First-principles data

According to r2SCAN+rVV10, a surface Si atom (bonded to 3 O, and to O of the adsorbate; 1.9 Å below the adsorbate-free surface's top heavy atom) beside reacted CF3COOH (inserted into a surface Si-N bond) on amorphous Si2N2O with 1.7 NH2, 3.4 OH and 3.4 NH per nm² (coverage 0.85 per nm²) (remark: one small patch, and a learned potential made the glass; the surface is metastable, as it has a lower form; other products may be lower) has a distance from Si to its nearest bonded O neighbour of 1.60 Å, a distance from Si to its farthest bonded O neighbor of 1.63 Å and an interatomic distance of the Si-O bond (substrate to adsorbate) of 1.64 Å.
According to DFT-HSE06, Ca on Al's site next to Ca on Al's site in alpha-Al2O3 (space group R-3c) (charge -1, spin 1/2, about C1 symmetry, nucleus: Ca with 6 O at 2.08 to 2.34 Å, part of the defect, 2.12 Å from the atom with the most spin) has an eQV_zz/h for ⁴³Ca of -4.91 MHz, an EFG asymmetry parameter η of 0.34, an atomic spin population (Voronoi partitioning) of 0.017 electrons, a site-projected net spin of s character (PAW sphere) of 0.003 electrons, an atomic p spin population ρp (PAW sphere) of 0.007 electrons and a d-orbital spin population in the atom's PAW sphere of 0.010 electrons.
At the r2SCAN with semicore states level, an O atom (bonded to 1 In, 2 Ga and 1 Zn at 1.87 to 2.18 Å) in amorphous 1:4:1 indium-gallium-zinc oxide (defect-free, quenched sample 7) (remark: such values missed their lab check; a learned potential made the glass) shows a ¹⁷O C_Q of -2.11 MHz.
At the RPBE level, HfO2 (space group Pca2_1) (polar orthorhombic structure, axes b < c < a, in shear on (001) along [010], other stresses relaxed) (remark: the same calculation in r2SCAN missed its lab check) shows an ideal shear strength (first maximum of the true stress) of 7.41 GPa.
At the r2SCAN on HSE06 geometries level, a Mn_{Al} center in wurtzite AlN (space group P6_3mc) (charge 0, spin 2, about C3v symmetry, nucleus: N with 1 Mn at 1.91 Å and 3 Al at 1.91 Å, 1.91 Å from the atom with the most spin) (remark: in a test radical the isotropic part was over 25% off the all-electron value) shows an isotropic part of the nitrogen-14 hyperfine tensor of -2.29 MHz and a ¹⁴N anisotropic hyperfine constant b (A∥ = a + 2b) of -1.63 MHz.
According to RPBE, a N3≡Ga• dangling bond near the SiO2/GaN polar-face interfaces (0.7 Å into the GaN from interface 1, the Ga face, (0001), of GaN against SiO2, total charge 0, reaction: Ga• + HCl → Ga-Cl + H) (remark: one path at one site in one model; the released atom ends up bonded, not free; an end point may not be fully relaxed; more than one step, with one saddle converged; the path dips below its start; not checked against measurements) has a forward barrier height of 0.77 eV.
According to HSE06 ΔSCF on r2SCAN+rVV10 geometries, an I atom (bonded to Hf, and to Ge of the surface; I-Hf 2.75 Å, I-surface Ge 2.90 Å) of intact adsorbed HfI4 on Ge(100)-p(2×2) (clean, buckled dimers) (coverage 0.78 per nm²) (remark: its lab check passed, but had no case like this) has an I 3d5/2 core ionization energy (relative to the vacuum level of the surface with no adsorbate, calibrated using one experimental peak) of 625.34 eV.
At the harmonic transition-state theory on rev-vdW-DF2 level, the elementary step SiH3Cl* → SiH3* + Cl* on Si-terminated MoSi2(112) (tetragonal phase) at an initial Cl* coverage of 8.1 nm⁻² (1.24 nm² cell) (remark: this method missed its lab check on clean surfaces' barriers; the layer has a lower arrangement that the search missed; the surface itself rearranges; may include a further rebuilding of the surface) shows a log10 of the reactive sticking coefficient at 300 °C, neglecting site blocking by the layer of -22.4.